Calculations on AuTe2Br [Cm, monoclinic] with r2SCAN+rVV10 yield an interband ε2 (0.5 eV) of 0.54, an interband ε2 (0.75 eV) of 5.2, an interband ε2 (1 eV) of 10, an interband ε2 (1.25 eV) of 13, an interband ε2 (1.5 eV) of 19 and an interband ε2 (2 eV) of 18. With r2SCAN, we obtain for delta-Ni2Al3 an interband ε2 (0.5 eV) of 23, an interband ε2 (0.75 eV) of 17, an interband ε2 (1 eV) of 9.4, an interband ε2 (1.25 eV) of 15, an interband ε2 (1.5 eV) of 15 and an interband ε2 (2 eV) of 14. With r2SCAN, we obtain for Sc3ZrCo4 [P4/mmm] an interband ε2 (0.5 eV) of 11, an interband ε2 (0.75 eV) of 5.8, an interband ε2 (1 eV) of 11, an interband ε2 (1.25 eV) of 14, an interband ε2 (1.5 eV) of 13 and an interband ε2 (2 eV) of 16. Calculations on Ti2Ni12P7 [P-6, hexagonal] with r2SCAN yield an interband ε2 (0.5 eV) of 84, an interband ε2 (0.75 eV) of 59, an interband ε2 (1 eV) of 40, an interband ε2 (1.25 eV) of 32, an interband ε2 (1.5 eV) of 24 and an interband ε2 (2 eV) of 17. With r2SCAN+rVV10, we obtain for PdAlTe2 [R3m, rhombohedral] an interband ε2 (3 eV) of 8.3 and an interband ε2 (5 eV) of 8.6. With r2SCAN, we obtain for Sr2Ir4SnSb3 [P-4m2] an interband ε2 (0.5 eV) of 59, an interband ε2 (0.75 eV) of 54, an interband ε2 (1 eV) of 32, an interband ε2 (1.25 eV) of 28, an interband ε2 (1.5 eV) of 20 and an interband ε2 (2 eV) of 12. Calculations on MgRuAl [I4mm, tetragonal] with r2SCAN yield an interband ε2 (3 eV) of 11 and an interband ε2 (5 eV) of 12. With r2SCAN, we obtain for BaIr2GaGe [I4mm] an interband ε2 (0.5 eV) of 7.4, an interband ε2 (0.75 eV) of 6.4, an interband ε2 (1 eV) of 11, an interband ε2 (1.25 eV) of 18, an interband ε2 (1.5 eV) of 25 and an interband ε2 (2 eV) of 15.